Simulation summary

PET-OMat-S (machine-learned potential) run on Ca2AgZn in P4/mmm finished: shear modulus (VRH average) = 18.33 GPa, Young's modulus E in the Hill approximation = 46.41 GPa, elastic tensor component C11 = 59.20 GPa, elastic tensor component C12 = 16.57 GPa, elastic tensor component C13 = 23.43 GPa, elastic tensor component C33 = 51.85 GPa
PBEsol run on K2HfWO6 in Fm-3m finished: shear modulus (VRH average) = 116.8 GPa, Young's modulus E in the Hill approximation = 290.3 GPa, elastic tensor component C11 = 417.3 GPa, elastic tensor component C12 = 72.80 GPa, elastic tensor component C44 = 89.69 GPa
PET-MAD-S 1.6+D3(BJ) (machine-learned potential) run on Na2LiP in P63/mmc finished: shear modulus (VRH average) = 25.49 GPa, Young's modulus E in the Hill approximation = 60.54 GPa, elastic tensor component C11 = 75.86 GPa, elastic tensor component C12 = 17.76 GPa, elastic tensor component C13 = 9.85 GPa, elastic tensor component C33 = 65.72 GPa
PET-OMAD-S (machine-learned potential) run on CaZn3O4 in Pm-3m finished: shear modulus (VRH average) = 83.43 GPa, Young's modulus E in the Hill approximation = 213.6 GPa, maximum zone-centre vibrational frequency of the computational cell = 568.6 cm⁻¹, Poisson's ratio (Hill) = 0.280, longitudinal wave velocity of the polycrystalline aggregate = 6.843 km s⁻¹, transverse sound velocity vt of the polycrystalline aggregate = 3.783 km s⁻¹
PET-OMat-S (machine-learned potential) run on BaAuZn2Si in I4mm finished: shear modulus (VRH average) = 25.20 GPa, Young's modulus E in the Hill approximation = 66.00 GPa, elastic tensor component C11 = 90.63 GPa, elastic tensor component C12 = 32.07 GPa, elastic tensor component C13 = 46.94 GPa, elastic tensor component C33 = 87.55 GPa
PET-OMAD-S (machine-learned potential) run on CdSc4P4S in R3m finished: shear modulus (VRH average) = 6.75 GPa, Young's modulus E in the Hill approximation = 19.64 GPa, elastic tensor component C11 = 80.47 GPa, elastic tensor component C12 = 65.33 GPa, elastic tensor component C13 = 64.73 GPa, elastic tensor component C33 = 84.91 GPa
Stillinger-Weber (force field) run on Cd6ZnSe7 in R3m finished: shear modulus (VRH average) = 30.54 GPa, Young's modulus E in the Hill approximation = 77.38 GPa, elastic tensor component C11 = 102.2 GPa, elastic tensor component C12 = 36.00 GPa, elastic tensor component C13 = 31.00 GPa, elastic tensor component C33 = 98.54 GPa
GFN1-xTB (tight binding) run on Ga2Al2P3Sb in R3m finished: shear modulus (VRH average) = 30.51 GPa, Young's modulus E in the Hill approximation = 79.71 GPa, elastic tensor component C11 = 113.4 GPa, elastic tensor component C12 = 51.20 GPa, elastic tensor component C13 = 39.03 GPa, elastic tensor component C33 = 132.3 GPa
PET-OMAD-S (machine-learned potential) run on Nb6MoW3 in Amm2 finished: shear modulus (VRH average) = 54.89 GPa, Young's modulus E in the Hill approximation = 150.6 GPa, maximum zone-centre vibrational frequency of the computational cell = 228.2 cm⁻¹, alloy formation enthalpy from the I4/mmm parent compounds Nb3Mo2 and Nb3W2 = -0.061 meV/atom, Poisson's ratio (Hill) = 0.371, longitudinal wave velocity of the polycrystalline aggregate = 4.733 km s⁻¹
EAM (force field) run on TaCuAl in Imma (remark: doubtful: it relaxed to a cell whose proportions differ from the given one's by over 8%) finished: shear modulus (VRH average) = 38.38 GPa, Young's modulus E in the Hill approximation = 104.2 GPa, Poisson's ratio (Hill) = 0.358, longitudinal wave velocity of the polycrystalline aggregate = 4.188 km s⁻¹, transverse sound velocity vt of the polycrystalline aggregate = 1.972 km s⁻¹, elastic Debye temperature θD = 266.6 K
PET-MAD-S 1.6 (machine-learned potential) run on KTlZn2F6 in Fm-3m finished: shear modulus (VRH average) = 35.12 GPa, Young's modulus E in the Hill approximation = 92.10 GPa, maximum zone-centre vibrational frequency of the computational cell = 506.3 cm⁻¹, alloy formation enthalpy from the Pm-3m parent compounds KZnF3 and TlZnF3 = 2.034 meV/atom, Poisson's ratio (Hill) = 0.311, longitudinal wave velocity of the polycrystalline aggregate = 4.634 km s⁻¹
r²SCAN run on M'-lutetium tantalate in P2/c finished: shear modulus (VRH average) = 75.95 GPa, Young's modulus E in the Hill approximation = 194.7 GPa, energy difference ΔE with respect to the C2/c phase = -3.64 meV/atom, Poisson's ratio (Hill) = 0.282, longitudinal wave velocity of the polycrystalline aggregate = 5.071 km s⁻¹
PBEsol run on Ti6AgAl in P-6m2 finished: shear modulus (VRH average) = 47.12 GPa, Young's modulus E in the Hill approximation = 125.4 GPa, elastic tensor component C11 = 186.8 GPa, elastic tensor component C12 = 105.7 GPa, elastic tensor component C13 = 76.52 GPa, elastic tensor component C33 = 219.8 GPa
PET-OMat-S (machine-learned potential) run on Ti3ZnC in P63/mmc finished: shear modulus (VRH average) = 64.01 GPa, Young's modulus E in the Hill approximation = 161.9 GPa, elastic tensor component C11 = 234.0 GPa, elastic tensor component C12 = 60.97 GPa, elastic tensor component C13 = 72.69 GPa, elastic tensor component C33 = 163.1 GPa
MACE-MPA-0 (machine-learned potential) run on WNi8 in I4/mmm finished: shear modulus (VRH average) = 94.94 GPa, Young's modulus E in the Hill approximation = 247.7 GPa, elastic tensor component C11 = 354.7 GPa, elastic tensor component C12 = 94.51 GPa, elastic tensor component C13 = 174.0 GPa, elastic tensor component C33 = 308.1 GPa
PBEsol run on Al2Tl2SSe3 in P3m1 finished: shear modulus (VRH average) = 30.57 GPa, Young's modulus E in the Hill approximation = 77.42 GPa, elastic tensor component C11 = 99.83 GPa, elastic tensor component C12 = 36.78 GPa, elastic tensor component C13 = 31.83 GPa, elastic tensor component C33 = 96.26 GPa
PET-OMat-S (machine-learned potential) run on TaTiMo4 in P-3m1 finished: shear modulus (VRH average) = 65.43 GPa, Young's modulus E in the Hill approximation = 178.1 GPa, elastic tensor component C11 = 306.4 GPa, elastic tensor component C12 = 168.1 GPa, elastic tensor component C13 = 180.7 GPa, elastic tensor component C33 = 258.7 GPa
MACE-MPA-0 (machine-learned potential) run on Ti6TaMoGe4 in C2/m finished: shear modulus (VRH average) = 58.63 GPa, Young's modulus E in the Hill approximation = 156.0 GPa, maximum zone-centre vibrational frequency of the computational cell = 276.6 cm⁻¹, alloy formation enthalpy from the Cmmm parent compounds Ti3MoGe2 and Ti3TaGe2 = 7.400 meV/atom, Poisson's ratio (Hill) = 0.330, longitudinal wave velocity of the polycrystalline aggregate = 5.556 km s⁻¹
PET-MAD-S 1.6 (machine-learned potential) run on Zn3Hg3Se2S4 in Cm finished: shear modulus (VRH average) = 20.80 GPa, Young's modulus E in the Hill approximation = 55.89 GPa, Poisson's ratio (Hill) = 0.343, longitudinal wave velocity of the polycrystalline aggregate = 3.716 km s⁻¹, transverse sound velocity vt of the polycrystalline aggregate = 1.815 km s⁻¹, elastic Debye temperature θD = 211.2 K
MACE-MPA-0 (machine-learned potential) run on MoIr2Al in P4/mmm finished: shear modulus (VRH average) = 154.2 GPa, Young's modulus E in the Hill approximation = 395.9 GPa, elastic tensor component C11 = 586.8 GPa, elastic tensor component C12 = 159.7 GPa, elastic tensor component C13 = 226.9 GPa, elastic tensor component C33 = 381.1 GPa
PET-OMAD-S+D3(BJ) (machine-learned potential) run on TiP2S6 in R3 finished: shear modulus (VRH average) = 22.67 GPa, Young's modulus E in the Hill approximation = 52.43 GPa, elastic tensor component C11 = 75.81 GPa, elastic tensor component C12 = 14.89 GPa, elastic tensor component C13 = 2.76 GPa, elastic tensor component C33 = 46.56 GPa
SevenNet-0 (machine-learned potential) run on Sc3C in P63/mcm finished: shear modulus (VRH average) = 25.47 GPa, Young's modulus E in the Hill approximation = 69.10 GPa, elastic tensor component C11 = 123.2 GPa, elastic tensor component C12 = 66.37 GPa, elastic tensor component C13 = 52.41 GPa, elastic tensor component C33 = 134.6 GPa
SevenNet-l3i5 (machine-learned potential) run on Ta2WGe6 in C222 finished: shear modulus (VRH average) = 53.42 GPa, Young's modulus E in the Hill approximation = 143.8 GPa, Poisson's ratio (Hill) = 0.346, longitudinal wave velocity of the polycrystalline aggregate = 4.489 km s⁻¹, transverse sound velocity vt of the polycrystalline aggregate = 2.180 km s⁻¹, elastic Debye temperature θD = 288.8 K
MACE-MPA-0 (machine-learned potential) run on BaK2HfSe3S in P1 finished: shear modulus (VRH average) = 8.74 GPa, Young's modulus E in the Hill approximation = 22.90 GPa, Poisson's ratio (Hill) = 0.311, longitudinal wave velocity of the polycrystalline aggregate = 2.804 km s⁻¹, transverse sound velocity vt of the polycrystalline aggregate = 1.469 km s⁻¹, elastic Debye temperature θD = 151.0 K